Simulation summary

Task: estimate the r2SCAN meta-GGA result for a Zn atom (bonded to 4 O; 3.07 Å from the defect) at an O vacancy holding two H (charge 0; as two H on metals; the missing O was bonded to 1 In, 1 Ga and 1 Zn; nearest metals Ga at 2.0 Å, Zn at 2.2 Å, In at 2.2 Å, Ga at 3.0 Å and Zn at 3.7 Å) in amorphous InGaZnO4 of low density (4.75 g/cm³) (remark: such values missed their lab check; a learned potential made the glass).
Answer: C_Q(⁶⁷Zn) 28.3 MHz and EFG asymmetry parameter η 0.39